DFT results

Formula; Space group; Method; Remark; Result
BeHgSe4Zn2; R3m; DFT-HSE06; doubtful: it includes the strain energy of another functional's geometry; ΔEf -0.68 eV atom⁻¹
CIn4SSe; Imma; PET-MAD-S 1.6 (machine-learned potential); -; bulk modulus B 49 GPa